Q: What does r²SCAN give for RbNaSiO3 (P2_1)?
A: The maximum electromechanical coupling coefficient k_t² is 2.8 %, the d33,max is 5.9 pC/N, the largest e33 over all crystal orientations is 0.40 C/m², the max. clamped-film piezoelectric constant e31,f is 0.84 C/m², the maximum longitudinal piezoelectric voltage coefficient is 86.1 mV m/N and the highest thin-film figure of merit for energy harvesting (e31,f²/ε) is 9.0 GPa.

Q: What does r²SCAN give for LiDyTi2O6 (Pmn2_1)?
A: The maximum electromechanical coupling coefficient k_t² is 21.1 %, the d33,max is 36.4 pC/N, the largest e33 over all crystal orientations is 4.32 C/m², the max. clamped-film piezoelectric constant e31,f is 4.07 C/m², the maximum longitudinal piezoelectric voltage coefficient is 68.4 mV m/N and the highest thin-film figure of merit for energy harvesting (e31,f²/ε) is 31.8 GPa.

Task: estimate the r²SCAN+rVV10 result for Na3PSe2S2 (Fmm2).
Answer: maximum electromechanical coupling coefficient k_t² 14.2 %, d33,max 32.1 pC/N, largest e33 over all crystal orientations 0.73 C/m², max. clamped-film piezoelectric constant e31,f 0.69 C/m², maximum longitudinal piezoelectric voltage coefficient 290.0 mV m/N and highest thin-film figure of merit for energy harvesting (e31,f²/ε) 4.7 GPa

Q: What does r²SCAN give for ferroelectric orthorhombic ZrO2?
A: The maximum electromechanical coupling coefficient k_t² is 2.9 %, the d33,max is 3.3 pC/N, the largest e33 over all crystal orientations is 1.52 C/m², the max. clamped-film piezoelectric constant e31,f is 1.54 C/m², the maximum longitudinal piezoelectric voltage coefficient is 14.8 mV m/N and the highest thin-film figure of merit for energy harvesting (e31,f²/ε) is 9.5 GPa.